1. BiMnNa (P4/nmm), Sn_{Bi} center, 1 of 8 replaced: HSE06 (remark: doubtful: it includes the strain energy of another functional's geometry) energy of substitution 1.30 eV
2. La2Cd2PSbO2 (P4mm), S substituting for O, 1 in 8: LDA (remark: doubtful: it includes the strain energy of another functional's geometry) energy of substitution 3.87 eV
3. FeLiO3 (R-3), Mn_{Fe} center, 1 of 8 replaced: r²SCAN (remark: doubtful: two programs disagree under PBEsol) energy of substitution -1.06 eV
4. Ru2LaSrGe2 (P4mm), Ba_{La} center, 1 of 4 replaced: PBEsol energy of substitution 0.67 eV
5. ZnCaBaSe3 (Cmcm), Sr_{Ba} center, 1 of 6 replaced: SOGGA11 (remark: doubtful: it includes the strain energy of another functional's geometry) energy of substitution 0.31 eV
6. CrB-type ZrSi, Ni_{Si} center, 1 of 12 replaced: MACE-MPA-0 (machine-learned potential) energy of substitution 0.59 eV
7. CuLi2As (P-3m1), Na_{Li} center, 1 of 36 replaced: PBEsol energy of substitution 0.82 eV
8. Lu3Au3Sb4 (I-43d), Sc substituting for Lu, 1 in 12: r2SCAN-L (remark: doubtful: it includes the strain energy of another functional's geometry) energy of substitution 0.38 eV